First-principles data

Formula & Space group & Case & Theory & Remark & Result \\
\hline
V$_{3}$Cr$_{2}$Ru(110) surface & P4/mmm, tetragonal & 8.2 Å thick & HSE06 & - & computed bandgap 0.00 eV \\
Sc$_{2}$HfIn$_{3}$ & P4/mmm, tetragonal & - & r2SCAN+D3(BJ)-ATM & - & volume 21.6 Å^3/atom \\
BaAg$_{2}$Al$_{2}$ & I4/mmm, tetragonal & neutral barium vacancy, 25-site supercell, all Δμ = 0 relative to the elemental phases & MS-B86bl & doubtful: it includes the strain energy of another functional's geometry & formation energy E$_{f}$ 3.26 eV \\
LaY$_{5}$As$_{5}$P & Cm, monoclinic & - & BEEF-vdW & doubtful: it includes the strain energy of another functional's geometry & formation energy per atom -1.55 eV per atom \\
PdAg2 & Pnma & neutral Ag vacancy (site 1 of 2), 36-atom cell & r2SCAN+D3(BJ) & - & DOS near E$_{F}$ (about ±0.4 eV) 0.335 states/eV per atom \\
HoCoIn$_{5}$ & P4/mmm, tetragonal & nickel substituting for cobalt, on 1 of 4 sublattice sites & PBEsol & - & a-axis lattice constant 4.514 Å; lattice constant c 7.373 Å; doped-site bond distance d$_{avg}$, averaged over the 8 nearest neighbours 2.691 Å; relative change in volume per atom 0.238 % \\
Mg$_{2}$Rh$_{2}$Si & P4/mbm, tetragonal & - & PBEsol & - & formation energy per atom -0.65 eV per atom \\
TiNb$_{2}$Cu & P4mm, tetragonal & - & HSE12 & - & DOS near E$_{F}$ (about ±0.4 eV) 0.656 states/eV per atom \\